Calculated properties

Compound & Functional & Remark & Vt shift [V] & Thickness increase [angstrom] & per-cation energy referenced to the corresponding crystalline oxide [eV] \\
\hline
a-SiO2/a-HfO2 interface with Al–B oxide interlayer (cation ratio 75:25) & r2SCAN meta-GGA & a learned potential made the glass & 0.130 & 2.00 & 0.375 \\
amorphous SiO2/HfO2 gate stack with SmO_x dipole layer & r2SCAN meta-GGA & a learned potential made the glass & -0.612 & 2.81 & -0.197 \\
a-SiO2/a-HfO2 interface with Al–Tm oxide interlayer (cation ratio 50:50) & r2SCAN meta-GGA & a learned potential made the glass & -0.088 & 2.24 & 0.296 \\
a-SiO2/a-HfO2 interface with Mg–Ca oxide interlayer (cation ratio 75:25) & r2SCAN meta-GGA & a learned potential made the glass & -0.391 & 1.64 & -0.111 \\
a-SiO2/a-HfO2 interface with In–Mo oxide interlayer (cation ratio 50:50) & r2SCAN meta-GGA & a learned potential made the glass & -0.236 & 3.47 & 0.106 \\
amorphous SiO2/HfO2 with an oxide layer of 50% Be and 50% Mg & r2SCAN meta-GGA & a learned potential made the glass & -0.134 & 1.30 & 0.289 \\
amorphous SiO2/HfO2 with an oxide layer of 75% Ag and 25% Ba & r2SCAN meta-GGA & a learned potential made the glass & -1.07 & 2.20 & -0.459 \\
amorphous SiO2/HfO2 with an oxide layer of 75% Sc and 25% Gd & r2SCAN meta-GGA & a learned potential made the glass & -0.302 & 2.24 & 0.134 \\
a-SiO2/a-HfO2 interface with Nd–Mo oxide interlayer (cation ratio 75:25) & r2SCAN meta-GGA & a learned potential made the glass & -0.444 & 3.15 & -0.386 \\
a-SiO2/a-HfO2 interface with Nd–Ta oxide interlayer (cation ratio 50:50) & r2SCAN meta-GGA & a learned potential made the glass & -0.297 & 2.94 & -0.227 \\
a-SiO2/a-HfO2 interface with Li–Pr oxide interlayer (cation ratio 50:50) & r2SCAN meta-GGA & a learned potential made the glass & -0.814 & 1.81 & -0.634 \\
amorphous SiO2/HfO2 with an oxide layer of 75% V and 25% Sr & r2SCAN meta-GGA & a learned potential made the glass & -0.378 & 3.38 & -0.703 \\
a-SiO2/a-HfO2 interface with Dy–Cs oxide interlayer (cation ratio 75:25) & r2SCAN meta-GGA & a learned potential made the glass & -0.760 & 2.88 & -0.507 \\
a-SiO2/a-HfO2 interface with Ge–Dy oxide interlayer (cation ratio 75:25) & r2SCAN meta-GGA & a learned potential made the glass & -0.140 & 2.67 & 0.206 \\
a-SiO2/a-HfO2 interface with Ba–Ca oxide interlayer (cation ratio 75:25) & r2SCAN meta-GGA & a learned potential made the glass & -1.33 & 2.84 & -1.25 \\
a-SiO2/a-HfO2 interface with Ba–Zr oxide interlayer (cation ratio 50:50) & r2SCAN meta-GGA & a learned potential made the glass & -0.871 & 2.87 & -0.715 \\